* ordered Hf0.5Zr0.5O2 in Pc, carbon-strontium pair (C_O–Sr_Hf), polar orthorhombic phase, Hf and Zr in alternate (001) planes, charge -1, spin 1/2, on the O site with 2 Hf and 1 Zr at a mean 2.11 Å, about C1 symmetry, nucleus: O with 1 C at 1.45 Å, 2 Zr at 2.27 to 2.28 Å and 2 Hf at 2.28 to 2.60 Å, 1.45 Å from the atom with the most spin: r²SCAN on HSE06 geometries (remark: in a test radical the isotropic part was over 25% off the all-electron value) isotropic ¹⁷O hyperfine coupling a -21.3 MHz, axial ¹⁷O hyperfine coupling b (A∥ = a + 2b) -13.0 MHz
* monoclinic HfO2 in P21/c, F on O's site next to Sc on Hf's site, charge +1, spin 1/2, on the O site with 3 Hf at a mean 2.08 Å, about C1 symmetry, nucleus: O with 3 Hf at 2.05 to 2.12 Å, 2.72 Å from the atom with the most spin: HSE06 isotropic ¹⁷O hyperfine coupling a -4.29 MHz, axial ¹⁷O hyperfine coupling b (A∥ = a + 2b) -6.64 MHz, quadrupole coupling eQVzz/h of ¹⁷O 0.66 MHz, field-gradient asymmetry η 0.88, net spin on the atom (in its Voronoi cell) 0.036 electrons, net s spin on the atom (in its PAW sphere) 0.001 electrons
* monoclinic ZrO2, selenium at the oxygen position, charge -1, spin 1/2, on the O site with 3 Zr at a mean 2.09 Å, about C1 symmetry, nucleus: O with 4 Zr at 2.14 to 2.28 Å, 2.14 Å from the atom with the most spin: r²SCAN on HSE06 geometries (remark: in a test radical the isotropic part was over 25% off the all-electron value) isotropic ¹⁷O hyperfine coupling a -2.33 MHz, axial ¹⁷O hyperfine coupling b (A∥ = a + 2b) -5.63 MHz
* A-type La2O3, fluorine-vacancy pair (F_O–V_O), charge -3, spin 1, on the O site with 6 La at a mean 2.73 Å and the O site with 4 La at a mean 2.39 Å, about C1 symmetry, nucleus: O with 4 La at 2.36 to 2.45 Å, 5.97 Å from the atom with the most spin: DD-PBE0 on HSE06 geometries (remark: the ground state is unsure) isotropic ¹⁷O hyperfine coupling a -3.79 MHz, axial ¹⁷O hyperfine coupling b (A∥ = a + 2b) -0.40 MHz, net spin on the atom (in its Voronoi cell) 0.007 electrons
* α-quartz SiO2 in P3221, aluminum-tin pair (Al_Si–Sn_Si), charge +1, spin 1, about C1 symmetry, nucleus: O with 1 Si at 1.61 Å and 1 Al at 1.67 Å, 2.83 Å from the atom with the most spin: r²SCAN on HSE06 geometries (remark: HSE06, which gave the structure, may spread the hole too far; in a test radical the isotropic part was over 25% off the all-electron value) isotropic ¹⁷O hyperfine coupling a -7.92 MHz, axial ¹⁷O hyperfine coupling b (A∥ = a + 2b) -8.46 MHz
* cubic Y2O3 in Ia-3, calcium-vacancy pair (Ca_Y–V_O), charge 0, spin 1/2, on the Y site with 6 O at a mean 2.28 Å, about C1 symmetry, nucleus: O with 4 Y at 2.26 to 2.33 Å, 2.3 Å from the atom with the most spin: HSE06 isotropic ¹⁷O hyperfine coupling a -8.76 MHz, axial ¹⁷O hyperfine coupling b (A∥ = a + 2b) -1.85 MHz, quadrupole coupling eQVzz/h of ¹⁷O -0.99 MHz, field-gradient asymmetry η 0.57, net spin on the atom (in its Voronoi cell) 0.035 electrons, net s spin on the atom (in its PAW sphere) 0.001 electrons
* α-Al2O3 in R-3c, S on O's site, charge +1, spin 1/2, about C2 symmetry, nucleus: O with 4 Al at 1.83 to 1.98 Å, 2.91 Å from the atom with the most spin, mean of 2 alike: r²SCAN on HSE06 geometries (remark: this charge is never the stable one; in a test radical the isotropic part was over 25% off the all-electron value) isotropic ¹⁷O hyperfine coupling a -2.67 MHz, axial ¹⁷O hyperfine coupling b (A∥ = a + 2b) -2.46 MHz
* β-Ga2O3 in C2/m, iron-hafnium pair (Fe_Ga–Hf_Ga), charge +1, spin 5/2, on the Ga site with 6 O at a mean 2.00 Å and the Ga site with 6 O at a mean 2.00 Å, about C1 symmetry, nucleus: O with 3 Ga at 1.87 to 2.09 Å and 1 Fe at 2.05 Å, 2.05 Å from the atom with the most spin: DD-PBE0 on HSE06 geometries isotropic ¹⁷O hyperfine coupling a -10.6 MHz, axial ¹⁷O hyperfine coupling b (A∥ = a + 2b) -2.89 MHz, quadrupole coupling eQVzz/h of ¹⁷O -2.54 MHz, net spin on the atom (in its Voronoi cell) 0.089 electrons
* MgO in Fm-3m, gallium-lithium pair (Ga_Mg–Li_Mg), charge +1, spin 1/2, about Cs symmetry, nucleus: O with 1 Ga at 1.99 Å, 4 Mg at 2.08 to 2.18 Å and 1 Li at 2.18 Å, 3.0 Å from the atom with the most spin, mean of 2 alike: HSE06 (remark: HSE06, which gave the structure, may spread the hole too far) isotropic ¹⁷O hyperfine coupling a -1.41 MHz, axial ¹⁷O hyperfine coupling b (A∥ = a + 2b) -3.65 MHz, quadrupole coupling eQVzz/h of ¹⁷O -2.72 MHz, field-gradient asymmetry η 0.36, net spin on the atom (in its Voronoi cell) 0.020 electrons, net p spin on the atom (in its PAW sphere) 0.018 electrons
* HfSiO4 in I41/amd, Mn on Hf's site, charge +1, spin 2, about Cs symmetry, nucleus: O with 1 Si at 1.65 Å, 1 Mn at 1.90 Å and 1 Hf at 2.38 Å, 1.9 Å from the atom with the most spin: DD-PBE0 on HSE06 geometries (remark: the ground state is unsure) isotropic ¹⁷O hyperfine coupling a 1.78 MHz, axial ¹⁷O hyperfine coupling b (A∥ = a + 2b) 2.70 MHz, quadrupole coupling eQVzz/h of ¹⁷O -5.53 MHz, net spin on the atom (in its Voronoi cell) -0.003 electrons
* wurtzite ZnO, nickel at the zinc position, charge 0, spin 1, about Cs symmetry, nucleus: O with 4 Zn at 1.97 to 1.98 Å, 4.95 Å from the atom with the most spin: HSE06 isotropic ¹⁷O hyperfine coupling a -0.72 MHz, axial ¹⁷O hyperfine coupling b (A∥ = a + 2b) -0.20 MHz, quadrupole coupling eQVzz/h of ¹⁷O -0.09 MHz, net spin on the atom (in its Voronoi cell) 0.002 electrons, net p spin on the atom (in its PAW sphere) 0.001 electrons
* rutile GeO2, aluminum-gallium pair (Al_Ge–Ga_Ge), charge -1, spin 1/2, about Cs symmetry, nucleus: O with 3 Ge at 1.89 to 1.90 Å, 2.64 Å from the atom with the most spin, mean of 2 alike: PBEsol on HSE06 geometries isotropic ¹⁷O hyperfine coupling a -1.61 MHz, axial ¹⁷O hyperfine coupling b (A∥ = a + 2b) -5.30 MHz, quadrupole coupling eQVzz/h of ¹⁷O 7.20 MHz, net spin on the atom (in its Voronoi cell) 0.030 electrons
* tetragonal TiSrO3, technetium at the titanium position, charge +1, spin 1, about C1 symmetry, nucleus: O with 1 Tc at 1.93 Å, 1 Ti at 2.04 Å and 2 Sr at 2.69 Å, 1.93 Å from the atom with the most spin: r²SCAN on HSE06 geometries (remark: some of the distortion may be the host's own; in a test radical the isotropic part was over 25% off the all-electron value) isotropic ¹⁷O hyperfine coupling a -3.08 MHz, axial ¹⁷O hyperfine coupling b (A∥ = a + 2b) -5.96 MHz
* bixbyite In2O3, magnesium-magnesium pair (Mg_In–Mg_In), charge -1, spin 1/2, on the In site with 6 O at a mean 2.18 Å and the In site with 6 O at a mean 2.19 Å, about C1 symmetry, nucleus: O with 2 Mg at 2.10 to 2.26 Å and 1 In at 2.27 Å, with the most spin: DD-PBE0 on HSE06 geometries (remark: this charge is never the stable one) isotropic ¹⁷O hyperfine coupling a -44.0 MHz, axial ¹⁷O hyperfine coupling b (A∥ = a + 2b) -120 MHz, quadrupole coupling eQVzz/h of ¹⁷O -14.7 MHz, net spin on the atom (in its Voronoi cell) 0.811 electrons
* ZrSiO4 in I41/amd, F on O's site next to interstitial H, charge +1, spin 1/2, about C1 symmetry, nucleus: O with 1 Si at 1.61 Å and 2 Zr at 2.12 to 2.20 Å, 2.12 Å from the atom with the most spin: r²SCAN on HSE06 geometries (remark: this charge is never the stable one; in a test radical the isotropic part was over 25% off the all-electron value) isotropic ¹⁷O hyperfine coupling a 1.78 MHz, axial ¹⁷O hyperfine coupling b (A∥ = a + 2b) -2.29 MHz
* rutile (TiO2), aluminum-fluorine pair (Al_Ti–F_O), charge +1, spin 1/2, about C1 symmetry, nucleus: O with 2 Ti at 1.90 to 1.99 Å and 1 Al at 1.92 Å, 2.67 Å from the atom with the most spin: DD-PBE0 on HSE06 geometries isotropic ¹⁷O hyperfine coupling a -5.00 MHz, axial ¹⁷O hyperfine coupling b (A∥ = a + 2b) -5.30 MHz, net spin on the atom (in its Voronoi cell) 0.030 electrons
* sinoite (Si2N2O), phosphorus-phosphorus pair (P_Si–P_Si), charge +1, spin 1/2, about C1 symmetry, nucleus: O with 1 P at 1.50 Å, 2.22 Å from the atom with the most spin: DD-PBE0 on HSE06 geometries (remark: this charge is never the stable one) isotropic ¹⁷O hyperfine coupling a -236 MHz, axial ¹⁷O hyperfine coupling b (A∥ = a + 2b) -24.4 MHz, quadrupole coupling eQVzz/h of ¹⁷O -5.06 MHz, net spin on the atom (in its Voronoi cell) 0.170 electrons